r2SCAN+rVV10 run on monoclinic RbKHfS3 (rubidium potassium hafnium sulfide) (space group C2/c) finished: average net Bader charge per Rb atom = 0.84 e, average net Bader charge per K atom = 0.81 e, average net Bader charge per Hf atom = 2.18 e, average net Bader charge per S atom = -1.28 e
r2SCAN+rVV10 run on beta-K2Hg3Ge2S8 finished: average net Bader charge per K atom = 0.84 e, average net Bader charge per Hg atom = 0.57 e, average net Bader charge per Ge atom = 1.44 e, average net Bader charge per S atom = -0.78 e
r2SCAN+rVV10 run on monoclinic B2H6 (space group P21/c) finished: average net Bader charge per B atom = 1.90 e, average net Bader charge per H atom = -0.63 e
r2SCAN+rVV10 run on tetragonal Tl2AsCl5 (space group I4mm) finished: average net Bader charge per Tl atom = 0.78 e, average net Bader charge per As atom = 1.34 e, average net Bader charge per Cl atom = -0.58 e
r2SCAN run on tetragonal intermetallic V5IrPt4 (space group P4/mmm) finished: average net Bader charge per V atom = 1.13 e, average net Bader charge per Ir atom = -1.20 e, average net Bader charge per Pt atom = -1.11 e
r2SCAN+rVV10 run on Li2TlI2Br (space group P-4m2) finished: average net Bader charge per Li atom = 0.89 e, average net Bader charge per Tl atom = 0.63 e, average net Bader charge per I atom = -0.75 e, average net Bader charge per Br atom = -0.91 e
r2SCAN run on orthorhombic intermetallic Cr2CoRu (space group Pmmm) finished: average net Bader charge per Cr atom = 0.48 e, average net Bader charge per Co atom = -0.15 e, average net Bader charge per Ru atom = -0.81 e
r2SCAN run on rhombohedral intermetallic CaSc2Au4In (space group R-3m) finished: average net Bader charge per Ca atom = 1.39 e, average net Bader charge per Sc atom = 1.64 e, average net Bader charge per Au atom = -1.29 e, average net Bader charge per In atom = 0.47 e